DFT (LDA) run on Sn2GeSeTe2 (P3m1) finished: calculated direct gap E_g,dir = 0.232 eV
rev-vdW-DF2 run on WMoS2Te2 (P3m1), neutral Li in an interstitial position, 24-atom supercell, referenced to the pure elements finished: formation energy E_f = -1.17 eV